formula & symmetry & system & theory & remark & result \\
\hline
cubic TiN & Fm-3m & under a constant hydrostatic pressure of 4 GPa, in tension along [111], other stresses relaxed, stress and strain counted from the hydrostatic state & r²SCAN & - & transverse strain (perpendicular to the load and to [1-10], at 1% tensile strain) -0.2 %; transverse strain (perpendicular to the load and to [1-10], at 2.5% tensile strain) -0.6 %; transverse strain (perpendicular to the load and to [1-10], at 5% tensile strain) -1.1 %; transverse strain (perpendicular to the load and to [1-10], at 7.5% tensile strain) -1.6 %; transverse strain (perpendicular to the load and to [1-10], at 10% tensile strain) -2.1 %; transverse strain (perpendicular to the load and to [1-10], at 12.5% tensile strain) -2.5 % \\
Ta & Im-3m & in tension along [110], other stresses relaxed & r²SCAN & - & transverse strain (along [001], at 1% tensile strain) -0.5 %; transverse strain (along [001], at 2.5% tensile strain) -1.1 %; transverse strain (along [001], at 5% tensile strain) -2.3 %; transverse strain (along [001], at 7.5% tensile strain) -3.9 % \\
Si & Fd-3m & ordered alloy with carbon at a site fraction x = 1/8 on the silicon sublattice, neutral Si7C cell of symmetry P-43m, in tension along [111], other stresses relaxed & r²SCAN & - & transverse strain (along [1-10], at 12.5% tensile strain) -1.5 %; transverse strain (along [1-10], at 13.1% tensile strain) -1.5 %; transverse strain (along [1-10], at 13.8% tensile strain) -1.5 %; transverse strain (along [1-10], at 15% tensile strain) -1.4 % \\
TaN & Fm-3m & in tension along [111], other stresses relaxed & r²SCAN & in r2SCAN the structure is unstable, or nearly so, even before it's strained & transverse strain (perpendicular to the load and to [1-10], at 45% tensile strain) -8.4 %; transverse strain (perpendicular to the load and to [1-10], at 47.5% tensile strain) -8.5 %; transverse strain (perpendicular to the load and to [1-10], at 50% tensile strain) -8.6 %; transverse strain (perpendicular to the load and to [1-10], at 52.5% tensile strain) -8.7 %; transverse strain (perpendicular to the load and to [1-10], at 55% tensile strain) -8.7 %; transverse strain (perpendicular to the load and to [1-10], at 57.5% tensile strain) -8.8 % \\
AlN & P63mc & ordered alloy with scandium at a site fraction x = 1/4 on the aluminum sublattice, wurtzite structure, neutral Al3ScN4 cell of symmetry P3m1, Sc fills whole (0001) planes, in tension along [0001], other stresses relaxed & r²SCAN & - & transverse strain (along [2-1-10], at 15% tensile strain) -2.0 %; transverse strain (along [2-1-10], at 16.5% tensile strain) -2.0 %; transverse strain (along [2-1-10], at 17.5% tensile strain) -2.0 %; transverse strain (along [2-1-10], at 18.8% tensile strain) -1.9 %; transverse strain (along [2-1-10], at 20% tensile strain) -1.6 % \\
InP & F-43m & ordered alloy with gallium at a site fraction x = 1/4 on the indium sublattice, neutral In3GaP4 cell of symmetry P-43m, in tension along [111], other stresses relaxed & r²SCAN & - & transverse strain (perpendicular to the load and to [1-10], at 1% tensile strain) -0.2 %; transverse strain (perpendicular to the load and to [1-10], at 2.5% tensile strain) -0.5 %; transverse strain (perpendicular to the load and to [1-10], at 5% tensile strain) -0.9 %; transverse strain (perpendicular to the load and to [1-10], at 7.5% tensile strain) -1.3 %; transverse strain (perpendicular to the load and to [1-10], at 10% tensile strain) -1.6 %; transverse strain (perpendicular to the load and to [1-10], at 12.5% tensile strain) -1.8 % \\
GaAs & F-43m & ordered alloy with magnesium at a site fraction x = 1/8 on the gallium sublattice, neutral Ga7MgAs8 cell of symmetry F-43m, in tension along [111], other stresses relaxed & r²SCAN & - & transverse strain (along [1-10], at 1% tensile strain) -0.3 %; transverse strain (along [1-10], at 2.5% tensile strain) -0.6 %; transverse strain (along [1-10], at 5% tensile strain) -1.2 %; transverse strain (along [1-10], at 7.5% tensile strain) -1.6 %; transverse strain (along [1-10], at 10% tensile strain) -1.9 %; transverse strain (along [1-10], at 12.5% tensile strain) -2.1 % \\
cubic Ge & Fd-3m & in tension along [100], other stresses relaxed & r²SCAN & - & transverse strain (along [010], at 30% tensile strain) -5.4 % \\
cubic HfN & Fm-3m & in tension along [100], other stresses relaxed & r²SCAN & - & transverse strain (along [010], at 1% tensile strain) -0.2 %; transverse strain (along [010], at 2.5% tensile strain) -0.4 %; transverse strain (along [010], at 5% tensile strain) -0.7 %; transverse strain (along [010], at 7.5% tensile strain) -1.0 % \\
Rh & Fm-3m & under a constant hydrostatic pressure of 4 GPa, in tension along [100], other stresses relaxed, stress and strain counted from the hydrostatic state & r²SCAN & run without spin, though a magnetic state lies lower at the highest stress; past the first instability in r2SCAN & transverse strain (perpendicular to the load and to [010], at 12.5% tensile strain) -3.1 %; transverse strain (perpendicular to the load and to [010], at 15% tensile strain) -3.6 %; transverse strain (perpendicular to the load and to [010], at 17.5% tensile strain) -4.2 %; transverse strain (perpendicular to the load and to [010], at 20% tensile strain) -4.8 %; transverse strain (perpendicular to the load and to [010], at 22.5% tensile strain) -5.2 %; transverse strain (perpendicular to the load and to [010], at 25% tensile strain) -5.6 % \\
cubic RuAl & Pm-3m & under a constant hydrostatic pressure of 8 GPa, in tension along [111], other stresses relaxed, stress and strain counted from the hydrostatic state & r²SCAN & run without spin, though a magnetic state lies lower at the highest stress; past the first instability in r2SCAN & transverse strain (along [1-10], at 15% tensile strain) -3.8 %; transverse strain (along [1-10], at 17.5% tensile strain) -4.4 %; transverse strain (along [1-10], at 20% tensile strain) -5.1 %; transverse strain (along [1-10], at 22.5% tensile strain) -5.7 %; transverse strain (along [1-10], at 25% tensile strain) -6.3 %; transverse strain (along [1-10], at 27.5% tensile strain) -6.9 % \\
cubic Cu & Fm-3m & under a constant hydrostatic pressure of 4 GPa, in tension along [111], other stresses relaxed, stress and strain counted from the hydrostatic state & r²SCAN & - & transverse strain (perpendicular to the load and to [1-10], at 1% tensile strain) -0.3 %; transverse strain (perpendicular to the load and to [1-10], at 2.5% tensile strain) -0.6 %; transverse strain (perpendicular to the load and to [1-10], at 5% tensile strain) -1.1 %; transverse strain (perpendicular to the load and to [1-10], at 7.5% tensile strain) -1.5 %; transverse strain (perpendicular to the load and to [1-10], at 10% tensile strain) -1.9 % \\
tetragonal BaTiO3 & P4mm & tetragonal perovskite structure, in tension along [001], other stresses relaxed & r²SCAN & in r2SCAN the structure is unstable, or nearly so, even before it's strained; the structure may change to another form before the highest stress & transverse strain (along [100], at 12.5% tensile strain) -2.4 %; transverse strain (along [100], at 15% tensile strain) -2.8 %; transverse strain (along [100], at 17.5% tensile strain) -3.3 %; transverse strain (along [100], at 20% tensile strain) -3.7 %; transverse strain (along [100], at 22.5% tensile strain) -4.2 %; transverse strain (along [100], at 25% tensile strain) -4.6 % \\
hexagonal Si3N4 & P63/m & β-Si3N4-type structure, in tension along [2-1-10], other stresses relaxed & r²SCAN & - & transverse strain (perpendicular to the load and to [0001], at 23.8% tensile strain) -8.3 %; transverse strain (perpendicular to the load and to [0001], at 25% tensile strain) -8.6 % \\
cubic Fe & Im-3m & in tension along [111], other stresses relaxed & GGA-PBEsol & - & transverse strain (along [1-10], at 1% tensile strain) -0.3 %; transverse strain (along [1-10], at 2.5% tensile strain) -0.6 %; transverse strain (along [1-10], at 5% tensile strain) -1.2 %; transverse strain (along [1-10], at 7.5% tensile strain) -1.8 %; transverse strain (along [1-10], at 10% tensile strain) -2.3 %; transverse strain (along [1-10], at 12.5% tensile strain) -2.8 % \\
CoSi2 & Fm-3m & fluorite-type structure, in compression along [100], other stresses relaxed & r²SCAN & past the first instability in r2SCAN & transverse strain (along [010], at 14% compressive strain) 5.4 %; transverse strain (along [010], at 16% compressive strain) 6.3 %; transverse strain (along [010], at 18% compressive strain) 7.1 %; transverse strain (along [010], at 20% compressive strain) 8.0 %; transverse strain (along [010], at 22% compressive strain) 8.9 %; transverse strain (along [010], at 24% compressive strain) 10.0 % \\
tetragonal WSi2 & I4/mmm & C11b structure, in tension along [001], other stresses relaxed & r²SCAN & past the first instability in r2SCAN & transverse strain (along [100], at 10% tensile strain) -1.6 %; transverse strain (along [100], at 12.5% tensile strain) -1.9 %; transverse strain (along [100], at 15% tensile strain) -2.3 %; transverse strain (along [100], at 17.5% tensile strain) -2.6 %; transverse strain (along [100], at 20% tensile strain) -2.8 % \\
tetragonal MoSi2 & I4/mmm & C11b structure, in tension along [110], other stresses relaxed & r²SCAN & past the first instability in r2SCAN & transverse strain (along [001], at 12.5% tensile strain) -1.1 %; transverse strain (along [001], at 15% tensile strain) -1.2 %; transverse strain (along [001], at 17.5% tensile strain) -1.3 %; transverse strain (along [001], at 20% tensile strain) -1.4 %; transverse strain (along [001], at 22.5% tensile strain) -1.5 %; transverse strain (along [001], at 25% tensile strain) -1.5 % \\
hexagonal WC & P-6m2 & WC-type structure, in tension along [10-10], other stresses relaxed & r²SCAN & - & transverse strain (along [-12-10], at 1% tensile strain) -0.3 %; transverse strain (along [-12-10], at 2.5% tensile strain) -0.6 %; transverse strain (along [-12-10], at 5% tensile strain) -1.2 %; transverse strain (along [-12-10], at 7.5% tensile strain) -1.7 %; transverse strain (along [-12-10], at 10% tensile strain) -2.0 %; transverse strain (along [-12-10], at 12.5% tensile strain) -2.3 % \\
cubic C & Fd-3m & under a constant hydrostatic pressure of 8 GPa, in tension along [100], other stresses relaxed, stress and strain counted from the hydrostatic state & r²SCAN & - & transverse strain (along [010], at 15% tensile strain) -0.5 %; transverse strain (along [010], at 17.5% tensile strain) -0.4 %; transverse strain (along [010], at 20% tensile strain) -0.2 %; transverse strain (along [010], at 22.5% tensile strain) 0.0 %; transverse strain (along [010], at 25% tensile strain) 0.3 %; transverse strain (along [010], at 27.5% tensile strain) 0.6 % \\
ZrO2 & P42/nmc & tetragonal structure, in tension along [001], other stresses relaxed & r²SCAN & past the first instability in r2SCAN & transverse strain (along [100], at 20% tensile strain) -1.3 %; transverse strain (along [100], at 22.5% tensile strain) -1.4 % \\
cubic Mo & Im-3m & under a constant hydrostatic pressure of 8 GPa, in tension along [111], other stresses relaxed, stress and strain counted from the hydrostatic state & r²SCAN & - & transverse strain (along [1-10], at 15% tensile strain) -4.4 %; transverse strain (along [1-10], at 17.5% tensile strain) -5.0 %; transverse strain (along [1-10], at 20% tensile strain) -5.5 %; transverse strain (along [1-10], at 22.5% tensile strain) -6.1 %; transverse strain (along [1-10], at 25% tensile strain) -6.8 %; transverse strain (along [1-10], at 27.5% tensile strain) -7.5 % \\
LiNbO3 & R3c & LiNbO3-type structure, in tension along [0001], other stresses relaxed & r²SCAN & past the first instability in r2SCAN & transverse strain (along [2-1-10], at 12.5% tensile strain) -2.3 %; transverse strain (along [2-1-10], at 15% tensile strain) -2.5 %; transverse strain (along [2-1-10], at 17.5% tensile strain) -2.7 %; transverse strain (along [2-1-10], at 20% tensile strain) -2.7 %; transverse strain (along [2-1-10], at 22.5% tensile strain) -2.6 %; transverse strain (along [2-1-10], at 25% tensile strain) -2.4 % \\
cubic NiAl & Pm-3m & under a constant hydrostatic pressure of 8 GPa, in tension along [100], other stresses relaxed, stress and strain counted from the hydrostatic state & r²SCAN & - & transverse strain (perpendicular to the load and to [010], at 15% tensile strain) -5.6 %; transverse strain (perpendicular to the load and to [010], at 17.5% tensile strain) -6.4 %; transverse strain (perpendicular to the load and to [010], at 20% tensile strain) -7.3 %; transverse strain (perpendicular to the load and to [010], at 22.5% tensile strain) -8.0 %; transverse strain (perpendicular to the load and to [010], at 25% tensile strain) -8.7 %; transverse strain (perpendicular to the load and to [010], at 27.5% tensile strain) -9.3 % \\
cubic Al & Fm-3m & in tension along [110], other stresses relaxed & r²SCAN & - & transverse strain (along [001], at 15% tensile strain) -6.5 %; transverse strain (along [001], at 17.5% tensile strain) -7.8 % \\
hexagonal GaN & P63mc & wurtzite structure, under a constant hydrostatic tension of 2 GPa, in tension along [2-1-10], other stresses relaxed, stress and strain counted from the hydrostatic state & r²SCAN & - & transverse strain (along [0001], at 1% tensile strain) -0.1 %; transverse strain (along [0001], at 2.5% tensile strain) -0.4 %; transverse strain (along [0001], at 5% tensile strain) -0.8 %; transverse strain (along [0001], at 7.5% tensile strain) -1.2 %; transverse strain (along [0001], at 10% tensile strain) -1.7 %; transverse strain (along [0001], at 12.5% tensile strain) -2.0 % \\
rhombohedral Al2O3 & R-3c & corundum-type structure, in tension along [10-1-1], other stresses relaxed & r²SCAN & - & transverse strain (along [-12-10], at 11.2% tensile strain) -3.2 %; transverse strain (along [-12-10], at 12.5% tensile strain) -3.6 % \\
hexagonal SiC & P63mc & 4H polytype, in tension along [10-11], other stresses relaxed & r²SCAN & - & transverse strain (perpendicular to the load and to [-12-10], at 15% tensile strain) -3.2 %; transverse strain (perpendicular to the load and to [-12-10], at 17.5% tensile strain) -3.8 %; transverse strain (perpendicular to the load and to [-12-10], at 19.1% tensile strain) -4.0 %; transverse strain (perpendicular to the load and to [-12-10], at 20% tensile strain) -4.2 % \\
cubic Nb & Im-3m & in tension along [110], other stresses relaxed & r²SCAN & - & transverse strain (perpendicular to the load and to [001], at 1% tensile strain) -0.9 %; transverse strain (perpendicular to the load and to [001], at 1.75% tensile strain) -1.6 %; transverse strain (perpendicular to the load and to [001], at 2.5% tensile strain) -2.4 % \\
trigonal SiO2 & P3121 & α-quartz structure, in compression along [0001], other stresses relaxed & r²SCAN & past the first instability in r2SCAN & transverse strain (along [2-1-10], at 14% compressive strain) 5.3 %; transverse strain (along [2-1-10], at 16% compressive strain) 6.7 %; transverse strain (along [2-1-10], at 18% compressive strain) 8.2 %; transverse strain (along [2-1-10], at 19% compressive strain) 9.0 %; transverse strain (along [2-1-10], at 20% compressive strain) 9.8 %; transverse strain (along [2-1-10], at 22% compressive strain) 11.2 % \\
BAs & F-43m & in tension along [100], other stresses relaxed & r²SCAN & - & transverse strain (perpendicular to the load and to [010], at 1% tensile strain) -0.2 %; transverse strain (perpendicular to the load and to [010], at 2.5% tensile strain) -0.4 %; transverse strain (perpendicular to the load and to [010], at 5% tensile strain) -0.8 %; transverse strain (perpendicular to the load and to [010], at 7.5% tensile strain) -1.0 %; transverse strain (perpendicular to the load and to [010], at 10% tensile strain) -1.2 %; transverse strain (perpendicular to the load and to [010], at 12.5% tensile strain) -1.3 % \\
W & Im-3m & in compression along [111], other stresses relaxed & r²SCAN & - & transverse strain (perpendicular to the load and to [1-10], at 12% compressive strain) 3.5 %; transverse strain (perpendicular to the load and to [1-10], at 14% compressive strain) 4.1 %; transverse strain (perpendicular to the load and to [1-10], at 16% compressive strain) 4.8 % \\